Simulation summary

We ran PBEsol on diffusion of interstitial As in zincblende gallium monophosphide (path: the lowest for long-range travel, charge +1) (remark: a rival form or path lies close; not checked against measurements) and found that its activation volume for migration (positive when the barrier increases with pressure) is -2.0 Å^3, its strain derivative of the migration barrier for biaxial strain in the (001) plane (tensile positive), minimum over orientations is -12 meV/%, its rate of change of the diffusion barrier with equibiaxial tensile strain in the (001) plane, highest value over orientations is 36 meV/%, its min. dE_m/dε over orientations (uniaxial stress ∥ [110], tensile ε > 0) is -54 meV/% and its maximum strain derivative of the migration barrier over orientations, uniaxial stress along [110] (tensile strain positive) is 65 meV/%.
We ran PBEsol on diffusion of interstitial Mn in bixbyite yttrium sesquioxide (path: the lowest for long-range travel, charge +3) (remark: depends on the cell's size; a rival form or path lies close; not checked against measurements) and found that its activation volume for migration (positive when the barrier increases with pressure) is -4.2 Å^3.
We ran PBEsol on the Mo–vacancy pair moving on the Ni sublattice in Ni (nickel) in #225 (path: the lowest for long-range travel) (remark: a rival form or path lies close; the same calculation in RPBE missed its lab check) and found that its activation volume for migration (positive when the barrier increases with pressure) is -0.3 Å^3, its strain derivative of the migration barrier for biaxial strain in the (111) plane (tensile positive), minimum over orientations is -22 meV/%, its rate of change of the diffusion barrier with equibiaxial tensile strain in the (111) plane, highest value over orientations is 33 meV/%, its min. dE_m/dε over orientations (uniaxial stress ∥ [100], tensile ε > 0) is -75 meV/% and its maximum strain derivative of the migration barrier over orientations, uniaxial stress along [100] (tensile strain positive) is 39 meV/%.
We ran HSE06 on diffusion of interstitial S in cubic scandium sesquioxide (path: the lowest for long-range travel, charge +2) (remark: a rival form or path lies close; not checked against measurements) and found that its activation volume for migration (positive when the barrier increases with pressure) is -1.3 Å^3, its strain derivative of the migration barrier for biaxial strain in the (001) plane (tensile positive), minimum over orientations is -146 meV/%, its rate of change of the diffusion barrier with equibiaxial tensile strain in the (001) plane, highest value over orientations is 281 meV/%, its min. dE_m/dε over orientations (uniaxial stress ∥ [110], tensile ε > 0) is -72 meV/% and its maximum strain derivative of the migration barrier over orientations, uniaxial stress along [110] (tensile strain positive) is 109 meV/%.